Calculated properties

## MgB₂ON₂ (Cmc2₁)
HSE06 results
calculated band gap: 6.07 eV

## TiCuAs (Pnma)
r²SCAN results
calculated band gap: 0.00 eV

## TlGaO₂ (Ima2)
r²SCAN results
calculated band gap: 2.76 eV

## Cs₂NaCrF₆ (Fm-3m)
r2SCAN+U results
calculated band gap: 4.02 eV

## K₂LiRhCl₆ (Fm-3m)
HSE06 results
calculated band gap: 2.89 eV

## AgAuO₂ (P2₁/c)
r2SCANh results
calculated band gap: 1.56 eV

## LiLa₂RuO₆ (P4₂/n)
HSE06 results
calculated band gap: 2.53 eV

## UOI₄ (I4/m)
HSE06 results
calculated band gap: 1.24 eV

## BaAlPH₂ (Pnma)
r2SCAN+rVV10 results
calculated band gap: 2.13 eV

## VMoC2 (R-3m)
r²SCAN results
calculated band gap: 0.00 eV

## calcium triphosphide (CaP₃) (P-1)
HSE06 results
calculated band gap: 0.30 eV

## Be5NiN3 (P-6m2)
r²SCAN results
calculated band gap: 0.00 eV

## Rb3TlAsTe4 (P3)
HSE06 results
calculated band gap: 1.46 eV

## KRuS₂ (C2/c)
HSE06 results
calculated band gap: 0.00 eV

## CuMnSI (I2₁2₁2₁)
HSE06 results
calculated band gap: 2.71 eV

## Na2TiN2 (P42/mcm)
HSE06 results
calculated band gap: 3.02 eV